Computed values

POBr3 (Pmn21), on the lattice of POCl3 by r²SCAN+D3(BJ) → hole mass (harmonic mean over directions) 1.270 m_e
SnC2N2Te2 (P-1) by LAK → hole mass (harmonic mean over directions) 0.485 m_e
YBO2Se (Cmc21) by r2SCAN meta-GGA (remark: doubtful) → hole mass (harmonic mean over directions) 0.738 m_e
ordered Sr₀.₅Ba₀.₅O₂ (C2/m) by r2SCAN meta-GGA → hole mass (harmonic mean over directions) 2.976 m_e, shear modulus (Hill average) 43.43 GPa, Young's modulus (Hill average) 110.5 GPa, Poisson's ratio (Hill average) 0.272, longitudinal speed of sound in a polycrystal 5.147 km/s
SiO₂ (silica) (I4/m) by r2SCAN meta-GGA (remark: doubtful) → hole mass (harmonic mean over directions) 3.405 m_e
Rb4MoS4 (P-43m) by r2SCAN meta-GGA → hole mass (harmonic mean over directions) 2.356 m_e, largest spin moment on one atom 1.475 μB
NaNbO₃ (sodium niobate) (P4mm) by HSE06 hybrid DFT (remark: doubtful) → hole mass (harmonic mean over directions) 1.489 m_e
ordered Hf₀.₅Zr₀.₅O₂ (P4/nmm) by DFT-LDA (remark: doubtful) → hole mass (harmonic mean over directions) 0.725 m_e
SnSrSe₂ (Cm) by GLLB-SC → hole mass (harmonic mean over directions) 0.161 m_e
AgLa₅S₈ (I-4), +1.6% biaxial strain in the (100) plane, other dimensions held by DFT (PBEsol) (remark: doubtful) → hole mass (harmonic mean over directions) 1.087 m_e
Rb4CuAu3O8 (Cm), at 0.5 GPa by r2SCAN meta-GGA (remark: doubtful) → hole mass (harmonic mean over directions) 2.266 m_e
ordered MgS₀.₂₅Se₀.₇₅ (Pmm2) by r2SCAN meta-GGA (remark: doubtful) → hole mass (harmonic mean over directions) 0.935 m_e